Simulation summary

DFT (LDA) run on theta-TaN (space group P-6m2), under 6 GPa pressure finished: theoretical band gap Eg = 0.00 eV [observed: TaN (ε, hexagonal B35) at ambient pressure: band gap = 0 eV (a metal, no gap)]
HSEsol run on VNI (space group Cmmm), at 6 GPa finished: theoretical band gap Eg = 0.00 eV
DFT-r2SCAN run on Ta5B6 (space group Cmmm) finished: theoretical band gap Eg = 0.00 eV
DFT-PBEsol run on LiTa2O5 (space group Pnma) (remark: doubtful: a missing or small moment may come from starting with too little spin, or none) finished: theoretical band gap Eg = 0.00 eV